First-principles data

Task: estimate the ωB97M-V//r2SCAN+rVV10 result for NF3/a-HfO2 (6.7 F nm⁻²) (coverage 0.84 per nm², reacted: split into NO (with O from the surface, unbound) and 3 × F (on Hf), 3 F-N bonds opened) (remark: not checked against measurements; one small patch, and a learned potential made the glass; the surface is metastable, as it has a lower form; other products may be lower).
Answer: adsorption energy of the reacted state relative to the gas-phase molecule (negative if exothermic) -5.09 eV

Q: What does DFT (r2SCAN) give for an O atom (bonded to 1 In, 1 Ga and 1 Zn; 2.63 Å from the defect) at an O vacancy with one H 2.6 Å away (charge -1; as H on metal; the missing O was bonded to 3 In; the metals nearest to the vacant site are In at 1.5 Å, In at 2.0 Å, In at 2.3 Å, Ga at 3.1 Å and Zn at 3.2 Å) in amorphous 2:3:1 indium-gallium-zinc oxide (remark: not checked against measurements; a learned potential made the glass; metals trap two of the electrons, and in HSE06 such forms are almost never as stable as charge +1; without the cell's charged background, about 0.2 eV higher per unit of positive charge; with the core hole its sign may differ)?
A: The O 1s BE shift (initial state only) vs. mean O BE of the defect-free film is -0.37 eV and the initial-state O 1s core-level binding energy shift relative to the same atom in the defect-free structure is 0.29 eV.

Task: estimate the DFT-PBEsol result for a 4-atom Sn cluster on a free monolayer of MoS2, with one top S in 16 missing (lowest form found, unreacted with the surface) (remark: the same calculation in r2SCAN+rVV10 missed its lab check; the program warned about an electronic state; the flat form isn't level).
Answer: E_b/n relative to isolated gas-phase atoms (positive = bound) 3.16 eV

Q: What does HSE06-D3(BJ)//r2SCAN+rVV10 with a CCSD(T) cluster correction give for the etch step (*C)3Si• + CH3F(g) → (*C)3SiF + CH3(g) (the dangling bond taking F from CH3F) on 4H-SiC(0001), with one H on each top Si atom (0.98 nm² cell) (remark: this method missed its lab check on barriers; a barrierless path may exist; on the hexagonally stacked one of this polytype's two terraces; semilocal DFT tends to lower or remove radicals' barriers)?
A: The barrier height ΔE‡ above the adsorbed pre-reaction complex is 0.88 eV, the transition-state energy relative to the separated reactants is 0.76 eV and the backward activation energy E_a,b (adsorbed products as reference) is 2.81 eV.

Task: estimate the DFT-PBEsol result for the band of the O-H stretch of OH bonded to Ru and Si (one mode per cell) at the reacting site before the step O-Ru(C5H5)* + H2O → O-Ru(OH)* + CpH (earlier: RuCp2 binds at O-H and loses Cp as CpH) on α-cristobalite SiO2(101) surface with 4.9 single silanol groups per nm² (supercell cross-section 1.6 nm²) (remark: such values missed their lab check in r2SCAN+rVV10).
Answer: harmonic frequency 3694 cm⁻¹

Task: estimate the optB88-vdW//rev-vdW-DF2 result for the reaction Ru(C6H6)* → Ru(cyclo[CCHCHCHCHCH])* + H* on Ru/Si-terminated CsCl-type RuSi(110) precovered with 14.4 Si per nm² (cell cross-section 0.97 nm^2) (remark: the same calculation in rev-vdW-DF2 missed its lab check on clean surfaces' barriers; the surface itself rearranges; the barrier may be too low, as DFT didn't follow the whole path; it binds differently on the clean surface).
Answer: ΔΔE_TS (covered − clean, each vs. gas phase) -0.58 eV

Task: estimate the PBEsol on HSE06 geometries result for a Sr(Ga) center in GaN (charge +1, spin 1, about Cs symmetry, nucleus: Ga with 4 N at 1.92 to 1.96 Å, 1.96 Å from the atom with the most spin, mean of 2 alike) (remark: the isotropic part lacks core polarization).
Answer: A_iso(⁶⁹Ga) -28.4 MHz and ⁶⁹Ga anisotropic hyperfine parameter b (A∥ = a + 2b) 1.17 MHz

Task: estimate the DFT (r2SCAN) result for an O atom (bonded to 4 Zn; 2.98 Å from the defect) at an O vacancy holding one H (charge +1; as H on metal; the missing O was bonded to 1 Ga and 3 Zn; nearest metals Zn at 1.8 Å, Zn at 2.0 Å, Zn at 2.3 Å, Ga at 2.9 Å and Zn at 3.4 Å) in amorphous In-Ga-Zn oxide (In:Ga:Zn = 2:1:3) (remark: not checked against measurements; a learned potential made the glass; without the cell's charged background, about 0.2 eV higher per unit of positive charge; with the core hole its sign may differ).
Answer: O 1s BE shift (initial state only) vs. mean O BE of the defect-free film 0.02 eV and initial-state O 1s core-level binding energy shift relative to the same atom in the defect-free structure -0.08 eV

Q: What does r2SCAN molecular dynamics give for one impact of a neutral 50 eV Ar atom on initially bare Si(100), with buckled dimers (p(2×2)), after adding 13.5 F per nm² (incident at 55° from the normal, on a line that passes 1.98 Å from F 1.0 Å above the top and 0.81 Å from F 0.9 Å above the top, slab at 0 K, at the moment of the greatest force on the projectile) (remark: one trajectory, not a mean)?
A: The force on the incident particle is 38.4 eV/Å, the d(projectile–nearest F) is 1.46 Å and the E_k(projectile) is 29.79 eV.

Q: What does DFT (r2SCAN) give for the 11 O atoms (those within 4 Å of the defect) at an O vacancy (charge 0; the missing O was bonded to 3 In; nearest metals In at 1.6 Å, In at 2.0 Å, In at 2.1 Å, Zn at 3.6 Å and Zn at 3.6 Å) in amorphous In-Zn-O with In:Zn = 2:1 (remark: not checked against measurements; a learned potential made the glass)?
A: The initial-state ⟨E_B(defect) − E_B(no defect)⟩ for the O 1s level of the same atoms is 0.12 eV.

Q: What does r2SCAN on HSE06 geometries give for F on O's site next to a vacancy of Ga in β-Ga2O3 in C2/m (charge 0, spin 1, on the Ga site with 4 O at a mean 1.84 Å and the O site with 3 Ga at a mean 1.91 Å, about C1 symmetry, nucleus: F with 2 Ga at 1.95 to 1.97 Å, part of the defect, 7.39 Å from the atom with the most spin)?
A: The site spin magnetisation (Voronoi-cell integration) is 0.001 electrons.

Q: What does optB88-vdW//rev-vdW-DF2 give for the reaction Mo((CH3)3CN)2(N(CH3)2)2* → Mo((CH3)3CN)(N(CH3)2)2* + (CH3)3CN* on Mo(321) precovered with 9.0 NH per nm² (1.67 nm² cell) (remark: the same calculation in rev-vdW-DF2 missed its lab check on clean surfaces' barriers; the barrier may be far too high, as the path may not begin at the reactant's lowest pose; the layer rearranges into a higher form than its reference, and a lower one may exist; the search may have missed a lower arrangement of the layer; DFT didn't follow the whole path; the clean surface's value is doubtful)?
A: The ΔΔE_TS (covered − clean, each vs. gas phase) is 4.58 eV.

Task: estimate the DFT-PBEsol result for the band of the O-H stretch of hydrogen-bonded OH bonded to two Zr (3 modes per cell) at the reacting site before the step O-H* + MoO2Cl2 → O-MoO2Cl* + HCl on hydroxylated monoclinic ZrO2(001), with 7.5 bridging OH per nm² (1.1 nm² cell) (remark: such values missed their lab check in r2SCAN+rVV10).
Answer: intensity-weighted band center in the harmonic approximation 3313 cm⁻¹

Q: What does rev-vdW-DF2 give for an ordered monolayer of the alcohol C18H38O (R-OH → RO* + H*, R = octadecyl, H* on a surface anion) on uncoated MgO(100) substrate (molecular coverage 3.79 nm⁻², 1 per periodic cell) (remark: this kind of calculation missed its lab check; such changes were mostly too negative; protons moved, so the layer isn't quite the equation's product)?
A: The work function shift ΔΦ on coating (vacuum-level step, excluding band bending) is -0.48 eV.

Task: estimate the RPBE//rev-vdW-DF2 result for the reaction Ru(tmm)(CO)3* → Ru(tmm)(CO)2* + CO* on Al-terminated RuAl(100) precovered with 3.1 CH3CH(CH2)CH3 per nm² (1.61 nm² cell, tmm: trimethylenemethane) (remark: any barrier to entering the layer is left out).
Answer: E_TS − E(gas-phase reactant) 2.38 eV

Q: What does rev-vdW-DF2 give for an ordered monolayer of the phosphonic acid C6H7O3P (R-PO(OH)2 → RPO3H* + ½ H2, R = phenyl) on clean nickel (111) surface (molecular coverage 4.81 nm⁻², 2 per periodic cell) (remark: this kind of calculation missed its lab check; such tilts were far too large)?
A: The mean chain tilt from the substrate normal is 28 °.